Compound	System	Functional	Remark	Result
dissociation of SiN(C(CH₃)(NCH₃))(CH₃)* into Me-amd* and Si* on the Cu(111) surface	Me-amd: N,N'-dimethylacetamidinate	harmonic transition-state theory on r²SCAN+rVV10//rev-vdW-DF2	the same calculation in rev-vdW-DF2 missed its lab check on barriers	decadic logarithm of the forward rate coefficient in s⁻¹ at 200 °C 6.0; decadic logarithm of the forward rate coefficient in s⁻¹ at 300 °C 7.2; decadic logarithm of the forward rate coefficient in s⁻¹ at 400 °C 7.9; base-10 logarithm of the per-site reverse rate constant in s⁻¹ at 300 °C and unit coverages 10.7
step in which adsorbed WBr₂ and adsorbed H react to give adsorbed WBr and adsorbed HBr on W(110)	-	harmonic transition-state theory on RPBE//rev-vdW-DF2	probably too high; only an estimate, as no saddle converged	log10 of the site-normalized forward rate constant in s⁻¹ at unit coverages, 200 °C -10.2; log10 of the site-normalized forward rate constant in s⁻¹ at unit coverages, 300 °C -5.8; log10 of the site-normalized forward rate constant in s⁻¹ at unit coverages, 400 °C -2.6; base-10 logarithm of the per-site reverse rate constant in s⁻¹ at 300 °C and unit coverages 12.0
reaction Ir(cyclo[CCH2CH2CHCHCH2CH2CH])* → Ir* + cyclo[CCH2CH2CHCHCH2CH2CH]* on Si-terminated IrSi(011) (axes b < a < c)	-	harmonic transition-state theory on RPBE//rev-vdW-DF2	only an estimate, as no saddle converged	decadic logarithm of the forward rate coefficient in s⁻¹ at 200 °C -5.9; decadic logarithm of the forward rate coefficient in s⁻¹ at 300 °C -2.6; decadic logarithm of the forward rate coefficient in s⁻¹ at 400 °C -0.2; base-10 logarithm of the per-site reverse rate constant in s⁻¹ at 300 °C and unit coverages 13.1
reaction Mo(CH2CHCH2)Cp(CO)2* → Mo(cyclo[CCHCHCHCH])(CH2CHCH2)(CO)2* + H* on Mo(110) precovered with 1.1 (Cp) per nm²	1.75 nm² surface supercell	harmonic transition-state theory on optB88-vdW//rev-vdW-DF2	the same calculation in rev-vdW-DF2 missed its lab check on clean surfaces' barriers; it may split as it lands; may be too fast, as any rise to the separated fragments isn't counted	decadic logarithm of the forward rate coefficient in s⁻¹ at 200 °C 4.2; decadic logarithm of the forward rate coefficient in s⁻¹ at 300 °C 5.7; decadic logarithm of the forward rate coefficient in s⁻¹ at 400 °C 6.7
loss of one H atom from adsorbed SiH₂CH₃ to the surface, forming SiHCH₃* and H*, on Si-terminated Mo₃Si(110)	-	harmonic transition-state theory on rev-vdW-DF2	this method missed its lab check on barriers	decadic logarithm of the forward rate coefficient in s⁻¹ at 200 °C 11.7; decadic logarithm of the forward rate coefficient in s⁻¹ at 300 °C 12.0; decadic logarithm of the forward rate coefficient in s⁻¹ at 400 °C 12.2
reaction Ir(C2H4)2(acac)* → Ir(CH3C(O)CC(CH3)O)(C2H4)2* + H* on Ir(211)	acac: acetylacetonate	harmonic transition-state theory on rev-vdW-DF2	this method missed its lab check on barriers; it probably has a faster way to split	decadic logarithm of the forward rate coefficient in s⁻¹ at 200 °C 6.0; decadic logarithm of the forward rate coefficient in s⁻¹ at 300 °C 7.5; decadic logarithm of the forward rate coefficient in s⁻¹ at 400 °C 8.5; base-10 logarithm of the per-site reverse rate constant in s⁻¹ at 300 °C and unit coverages -8.7; common logarithm of the reaction probability per molecule striking the surface from the gas at 300 °C 0.0
fragmentation C₂H₅(a) → CH₃(a) + CH₂(a) on (101̄1)-oriented ε-TaN with nitrogen termination	-	harmonic transition-state theory on r²SCAN+rVV10//rev-vdW-DF2	the same calculation in rev-vdW-DF2 missed its lab check on barriers	decadic logarithm of the forward rate coefficient in s⁻¹ at 200 °C -0.1; decadic logarithm of the forward rate coefficient in s⁻¹ at 300 °C 2.4; decadic logarithm of the forward rate coefficient in s⁻¹ at 400 °C 4.1; base-10 logarithm of the per-site reverse rate constant in s⁻¹ at 300 °C and unit coverages -3.8
loss of one F atom from adsorbed SiCl₂F to the surface, forming SiCl₂* and F*, on Si-terminated TaSi₂(101̄2)	-	harmonic transition-state theory on optB88-vdW//rev-vdW-DF2	the same calculation in rev-vdW-DF2 missed its lab check on barriers; the saddle has no imaginary mode on a rigid slab	decadic logarithm of the forward rate coefficient in s⁻¹ at 200 °C 9.5; decadic logarithm of the forward rate coefficient in s⁻¹ at 300 °C 10.0; decadic logarithm of the forward rate coefficient in s⁻¹ at 400 °C 10.4
reaction Ru(C2H5)Cp(CO)2* → Ru(CH3CH)Cp(CO)2* + H* on Ru(0001) precovered with 10.1 H per nm²	1.59 nm² surface supercell	harmonic transition-state theory on r²SCAN+rVV10//rev-vdW-DF2	the same calculation in rev-vdW-DF2 missed its lab check on clean surfaces' barriers; the search may have missed a lower arrangement of the layer; may be too fast, as any rise to the separated fragments isn't counted; further bonds break past the saddle	decadic logarithm of the forward rate coefficient in s⁻¹ at 200 °C 10.0; decadic logarithm of the forward rate coefficient in s⁻¹ at 300 °C 10.4; decadic logarithm of the forward rate coefficient in s⁻¹ at 400 °C 10.7; common logarithm of the reaction probability per surface collision from the gas phase at 300 °C, layer blocking not included 0.0
CHCHCO* dissociation into C₂H₂* and CO* on Rh(211)	-	harmonic transition-state theory on rev-vdW-DF2	this method missed its lab check on barriers	decadic logarithm of the forward rate coefficient in s⁻¹ at 200 °C 9.1; decadic logarithm of the forward rate coefficient in s⁻¹ at 300 °C 9.8; decadic logarithm of the forward rate coefficient in s⁻¹ at 400 °C 10.4; base-10 logarithm of the per-site reverse rate constant in s⁻¹ at 300 °C and unit coverages -0.6
loss of one H atom from adsorbed CH₃C(CH₂)C(CH₂)CH₂ to the surface, forming CH₃C(CH)C(CH₂)CH₂* and H*, on Al-terminated RuAl(100)	-	harmonic transition-state theory on optB88-vdW//rev-vdW-DF2	the same calculation in rev-vdW-DF2 missed its lab check on barriers	decadic logarithm of the forward rate coefficient in s⁻¹ at 200 °C 0.3; decadic logarithm of the forward rate coefficient in s⁻¹ at 300 °C 2.6; decadic logarithm of the forward rate coefficient in s⁻¹ at 400 °C 4.2; base-10 logarithm of the per-site reverse rate constant in s⁻¹ at 300 °C and unit coverages 5.0
reaction TaCp(CO)3* → TaCp(CO)2* + CO* on Al-terminated Al3Ta(110)	-	harmonic transition-state theory on r²SCAN+rVV10//rev-vdW-DF2	the same calculation in rev-vdW-DF2 missed its lab check on barriers	decadic logarithm of the forward rate coefficient in s⁻¹ at 200 °C -0.6; decadic logarithm of the forward rate coefficient in s⁻¹ at 300 °C 1.9; decadic logarithm of the forward rate coefficient in s⁻¹ at 400 °C 3.6; base-10 logarithm of the per-site reverse rate constant in s⁻¹ at 300 °C and unit coverages 1.2
Ti(HBr)NBr* → TiNBr* + HBr* on N/Ti-terminated TiN(100)	-	harmonic transition-state theory on RPBE//rev-vdW-DF2	freeing the products takes more than this barrier; the barrier may be far too high, as the path may not begin at the reactant's lowest pose; only an estimate, as no saddle converged; a reactant or product has no intact minimum	decadic logarithm of the forward rate coefficient in s⁻¹ at 200 °C 9.8; decadic logarithm of the forward rate coefficient in s⁻¹ at 300 °C 10.2; decadic logarithm of the forward rate coefficient in s⁻¹ at 400 °C 10.6
reaction SiCl* + H* → HCl* + Si* on Si-terminated ZrSi2(021) (axes c < a < b)	-	harmonic transition-state theory on rev-vdW-DF2	this method missed its lab check on barriers	log10 of the site-normalized forward rate constant in s⁻¹ at unit coverages, 200 °C -6.2; log10 of the site-normalized forward rate constant in s⁻¹ at unit coverages, 300 °C -2.9; log10 of the site-normalized forward rate constant in s⁻¹ at unit coverages, 400 °C -0.5; base-10 logarithm of the per-site reverse rate constant in s⁻¹ at 300 °C and unit coverages 10.6
Al–ligand bond scission in Al(CH₃CH(CH₂)CH₃)I* yielding AlI* and CH₃CH(CH₂)CH₃* on the Al/Sc-terminated (111) surface of Al₃Sc	-	harmonic transition-state theory on r²SCAN+rVV10//rev-vdW-DF2	the same calculation in rev-vdW-DF2 missed its lab check on barriers	decadic logarithm of the forward rate coefficient in s⁻¹ at 200 °C -0.7; decadic logarithm of the forward rate coefficient in s⁻¹ at 300 °C 1.6; decadic logarithm of the forward rate coefficient in s⁻¹ at 400 °C 3.3; base-10 logarithm of the per-site reverse rate constant in s⁻¹ at 300 °C and unit coverages 4.9
the reaction Al(CH3)2* + TiF4* → Al(CH3)2F* + TiF3* on Al-terminated γ-TiAl(110)	-	harmonic transition-state theory on rev-vdW-DF2	this method missed its lab check on barriers	log10 of the site-normalized forward rate constant in s⁻¹ at unit coverages, 200 °C 7.1; log10 of the site-normalized forward rate constant in s⁻¹ at unit coverages, 300 °C 8.0; log10 of the site-normalized forward rate constant in s⁻¹ at unit coverages, 400 °C 8.6; base-10 logarithm of the per-site reverse rate constant in s⁻¹ at 300 °C and unit coverages 11.0
surface reaction CH₃C(N)NCH(CH₂)CH₂_ads → CH₃C(N)NCH(CH)CH₂_ads + H_ads on CoAl(110), Al/Co termination	-	harmonic transition-state theory on rev-vdW-DF2	this method missed its lab check on barriers	decadic logarithm of the forward rate coefficient in s⁻¹ at 200 °C 9.3; decadic logarithm of the forward rate coefficient in s⁻¹ at 300 °C 10.0; decadic logarithm of the forward rate coefficient in s⁻¹ at 400 °C 10.5; base-10 logarithm of the per-site reverse rate constant in s⁻¹ at 300 °C and unit coverages 7.6
loss of one H atom from adsorbed CHCHNH₂ to the surface, forming CHCHNH* and H*, on Si-terminated NiSi₂(111)	-	harmonic transition-state theory on optB88-vdW//rev-vdW-DF2	the same calculation in rev-vdW-DF2 missed its lab check on barriers	decadic logarithm of the forward rate coefficient in s⁻¹ at 200 °C 5.2; decadic logarithm of the forward rate coefficient in s⁻¹ at 300 °C 6.3; decadic logarithm of the forward rate coefficient in s⁻¹ at 400 °C 7.1; base-10 logarithm of the per-site reverse rate constant in s⁻¹ at 300 °C and unit coverages 2.3
reaction Ti(N(CH3)2)4* → Ti(CH3NCH2)(N(CH3)2)3* + H* on Si-terminated TiSi(210) (axes b < c < a)	-	harmonic transition-state theory on rev-vdW-DF2	this method missed its lab check on barriers	decadic logarithm of the forward rate coefficient in s⁻¹ at 200 °C 7.0; decadic logarithm of the forward rate coefficient in s⁻¹ at 300 °C 8.0; decadic logarithm of the forward rate coefficient in s⁻¹ at 400 °C 8.7; base-10 logarithm of the per-site reverse rate constant in s⁻¹ at 300 °C and unit coverages 8.5; common logarithm of the reaction probability per molecule striking the surface from the gas at 300 °C 0.0
Mo(NH)Br₂* → MoNBr₂* + H* on the Mo/N-terminated β-Mo₂N(001) surface	-	harmonic transition-state theory on rev-vdW-DF2	this method missed its lab check on barriers; a lower path, on which other bonds change too, may exist	decadic logarithm of the forward rate coefficient in s⁻¹ at 200 °C 2.8; decadic logarithm of the forward rate coefficient in s⁻¹ at 300 °C 4.7; decadic logarithm of the forward rate coefficient in s⁻¹ at 400 °C 6.1; base-10 logarithm of the per-site reverse rate constant in s⁻¹ at 300 °C and unit coverages 1.3
dissociation of adsorbed W(CH₂) into adsorbed W and adsorbed CH₂ on the Si-terminated (112) surface of tetragonal WSi₂	-	harmonic transition-state theory on RPBE//rev-vdW-DF2	-	decadic logarithm of the forward rate coefficient in s⁻¹ at 200 °C -2.0; decadic logarithm of the forward rate coefficient in s⁻¹ at 300 °C 0.6; decadic logarithm of the forward rate coefficient in s⁻¹ at 400 °C 2.5
elementary step CH₃N(CH₂)CCHN(CH₂)CH₂* → CH₃N(CH)CCHN(CH₂)CH₂* + H* on the Ni-terminated (100) surface of δ-Ni₂Si (axes b < a < c)	-	harmonic transition-state theory on RPBE//rev-vdW-DF2	-	decadic logarithm of the forward rate coefficient in s⁻¹ at 200 °C 7.9; decadic logarithm of the forward rate coefficient in s⁻¹ at 300 °C 8.8; decadic logarithm of the forward rate coefficient in s⁻¹ at 400 °C 9.4; base-10 logarithm of the per-site reverse rate constant in s⁻¹ at 300 °C and unit coverages 8.9
the reaction cyclo[CCHCHCHCH]* → cyclo[CCCHCHCH]* + H* on Al/Ni-terminated NiAl(110)	-	harmonic transition-state theory on r²SCAN+rVV10//rev-vdW-DF2	the same calculation in rev-vdW-DF2 missed its lab check on barriers	decadic logarithm of the forward rate coefficient in s⁻¹ at 200 °C 6.7; decadic logarithm of the forward rate coefficient in s⁻¹ at 300 °C 7.9; decadic logarithm of the forward rate coefficient in s⁻¹ at 400 °C 8.7; base-10 logarithm of the per-site reverse rate constant in s⁻¹ at 300 °C and unit coverages 6.6
splitting of adsorbed BH₂N(C(CH₃)(NCH₃))(CH₃) into surface-bound BH₂ and N,N'-dimethylacetamidinate fragments on the (111) face of nickel	Me-amd: N,N'-dimethylacetamidinate	harmonic transition-state theory on r²SCAN+rVV10//rev-vdW-DF2	the same calculation in rev-vdW-DF2 missed its lab check on barriers	decadic logarithm of the forward rate coefficient in s⁻¹ at 200 °C 4.0; decadic logarithm of the forward rate coefficient in s⁻¹ at 300 °C 5.7; decadic logarithm of the forward rate coefficient in s⁻¹ at 400 °C 6.9; base-10 logarithm of the per-site reverse rate constant in s⁻¹ at 300 °C and unit coverages 9.4; common logarithm of the reaction probability per molecule striking the surface from the gas at 300 °C 0.0